{"formula": "SrSnTe2", "sg": "Pmn21", "xc": "r2SCAN meta-GGA", "shear elastic modulus [GPa]": 19, "Young's modulus E [GPa]": 48}
{"formula": "BaAcSiO3N", "sg": "P21/c", "xc": "r2SCAN meta-GGA", "shear elastic modulus [GPa]": 54, "Young's modulus E [GPa]": 137}
{"formula": "Tl7ReP8O16F16", "sg": "C2/m", "xc": "r²SCAN+rVV10", "shear elastic modulus [GPa]": 10, "Young's modulus E [GPa]": 26}
{"formula": "ErRh3Si2", "sg": "Imma", "xc": "r2SCAN meta-GGA", "shear elastic modulus [GPa]": 103, "Young's modulus E [GPa]": 262}
{"formula": "MgAgAs-type LuPtSb", "xc": "r2SCAN meta-GGA", "shear elastic modulus [GPa]": 56, "Young's modulus E [GPa]": 145}
{"formula": "TlO(OH)", "sg": "P21/c", "xc": "r²SCAN+rVV10", "shear elastic modulus [GPa]": 36, "Young's modulus E [GPa]": 98}
{"formula": "YMgB5O10", "sg": "P21/c", "xc": "r2SCAN meta-GGA", "shear elastic modulus [GPa]": 76, "Young's modulus E [GPa]": 197}
{"formula": "Mn3P", "sg": "I-4", "xc": "r2SCAN meta-GGA", "shear elastic modulus [GPa]": 62, "Young's modulus E [GPa]": 147}
{"formula": "NiRh3", "sg": "Pm-3m", "xc": "r2SCAN meta-GGA", "shear elastic modulus [GPa]": 130, "Young's modulus E [GPa]": 333}
{"formula": "Y10Rh3Pd27", "sg": "I4/m", "xc": "r2SCAN meta-GGA", "shear elastic modulus [GPa]": 58, "Young's modulus E [GPa]": 153}
{"formula": "Cu2PtAl", "sg": "I-4m2", "xc": "r²SCAN+rVV10", "shear elastic modulus [GPa]": 57, "Young's modulus E [GPa]": 156}
{"formula": "Y2NiCu3", "sg": "P21/m", "xc": "GGA-PBEsol", "shear elastic modulus [GPa]": 21, "Young's modulus E [GPa]": 59}
{"formula": "Li4P2Se6", "sg": "C2/m", "xc": "r²SCAN+rVV10", "shear elastic modulus [GPa]": 17, "Young's modulus E [GPa]": 41}
{"formula": "Al2O2(TeO3)", "sg": "P-1", "xc": "r2SCAN meta-GGA", "shear elastic modulus [GPa]": 45, "Young's modulus E [GPa]": 113}
{"formula": "K3BiO", "sg": "Cm", "xc": "r²SCAN+rVV10", "shear elastic modulus [GPa]": 8, "Young's modulus E [GPa]": 22}
{"formula": "Li15CuNi4(PO4)8", "sg": "P1", "xc": "r²SCAN+U", "shear elastic modulus [GPa]": 32, "Young's modulus E [GPa]": 81}
{"formula": "MnSn2O6", "sg": "P42/mnm", "xc": "r²SCAN+U", "shear elastic modulus [GPa]": 107, "Young's modulus E [GPa]": 275}
{"formula": "K4MnNb2Te8", "sg": "P-1", "xc": "r²SCAN+rVV10", "shear elastic modulus [GPa]": 5, "Young's modulus E [GPa]": 14}
{"formula": "CdSc4Hf(AsO4)6", "sg": "Cm", "xc": "r2SCAN meta-GGA", "shear elastic modulus [GPa]": 71, "Young's modulus E [GPa]": 186}
{"formula": "YCuZn", "sg": "Pnma", "xc": "r2SCAN meta-GGA", "shear elastic modulus [GPa]": 18, "Young's modulus E [GPa]": 51}
{"formula": "GeNb2Te4", "sg": "P21/c", "xc": "r²SCAN+rVV10", "shear elastic modulus [GPa]": 26, "Young's modulus E [GPa]": 64}
{"formula": "Li2BaSrGa2N4", "sg": "P21", "xc": "r2SCAN meta-GGA", "shear elastic modulus [GPa]": 50, "Young's modulus E [GPa]": 125}
{"formula": "CuGePS", "sg": "Pca21", "xc": "r2SCAN meta-GGA", "shear elastic modulus [GPa]": 47, "Young's modulus E [GPa]": 118}
{"formula": "ZnGaSnSb3", "sg": "Imm2", "xc": "r²SCAN+rVV10", "shear elastic modulus [GPa]": 28, "Young's modulus E [GPa]": 71}
{"formula": "Ti2Ta2O9", "sg": "C2/c", "xc": "r2SCAN meta-GGA", "shear elastic modulus [GPa]": 82, "Young's modulus E [GPa]": 203}
{"formula": "Nb3TeI7", "sg": "P3m1", "xc": "r²SCAN+rVV10", "shear elastic modulus [GPa]": 18, "Young's modulus E [GPa]": 44}
{"formula": "Ca2Ru3O8", "sg": "R-3m", "xc": "r2SCAN meta-GGA", "shear elastic modulus [GPa]": 48, "Young's modulus E [GPa]": 130}
{"formula": "Ca3Pb3Bi6Te16", "sg": "R-3m", "xc": "r2SCAN meta-GGA", "shear elastic modulus [GPa]": 6, "Young's modulus E [GPa]": 17}
{"formula": "ScCo2B2", "sg": "I4/mmm", "xc": "r2SCAN meta-GGA", "shear elastic modulus [GPa]": 139, "Young's modulus E [GPa]": 334}
{"formula": "MgIr2Al", "sg": "P4/mmm", "xc": "r2SCAN meta-GGA", "shear elastic modulus [GPa]": 117, "Young's modulus E [GPa]": 293}
{"formula": "BaSrCuSF3", "sg": "P4/nmm", "xc": "r2SCAN meta-GGA", "shear elastic modulus [GPa]": 33, "Young's modulus E [GPa]": 85}
{"formula": "Hf2ZrTiWC5", "sg": "P63mc", "xc": "r2SCAN meta-GGA", "shear elastic modulus [GPa]": 199, "Young's modulus E [GPa]": 480}